Calculated properties

When one N2 molecule on free-standing nanoporous monolayer h-BN (one six-atom ring removed, 6 rim atoms each terminated by one H) is calculated with RPBE-D3(0) on r²SCAN+rVV10 geometries (remark: r2SCAN+rVV10 missed its lab check on the few such cases measured; partly strain, at r2SCAN+rVV10's lattice constant), the permeation transition-state energy relative to the gas phase is 1.26 eV and the diffusion barrier through the sheet, starting from the physisorption site is 1.37 eV.
When a single CH4 molecule on freestanding graphene with a pore formed by removing two fused rings (ten carbons) and capping each of the 8 edge atoms with one H is calculated with RPBE-D3(0) on r²SCAN+rVV10 geometries (remark: r2SCAN+rVV10 missed its lab check on the few such cases measured; partly strain, at r2SCAN+rVV10's lattice constant), the permeation transition-state energy relative to the gas phase is 0.090 eV and the diffusion barrier through the sheet, starting from the physisorption site is 0.27 eV.